[HSE06 hybrid DFT] structural model 3 of the Si(001)/SiO₂ interface, Si dangling bond (backed by three Si, a centre of the Pb family) near the interface, 0.9 Å into the Si from interface 1, total charge 0, reaction: Si-H + H′2 → Si-H′ + HH′ (remark: one path at one site in one model; this method missed its lab check): energy of the initial state with respect to a lone neutral passivated site and a free H₂ molecule = 0.14 eV, energy of the transition state with respect to a lone neutral passivated site and a free H₂ molecule = 2.74 eV, product-state energy referenced to the isolated neutral passivated defect and gaseous H₂ = 0.28 eV
[RPBE] N dangling bond (backed by three Ga) near the interface of Al₂O₃ on GaN(0001), 1.0 Å into the GaN from interface 2, the N face, (000-1), of GaN against Al2O3, total charge 0, reaction: N-H + H′2 → N-H′ + HH′ (remark: one path at one site in one model; not checked against measurements): energy of the initial state with respect to a lone neutral passivated site and a free H₂ molecule = 1.21 eV, energy of the transition state with respect to a lone neutral passivated site and a free H₂ molecule = 4.15 eV, product-state energy referenced to the isolated neutral passivated defect and gaseous H₂ = 1.22 eV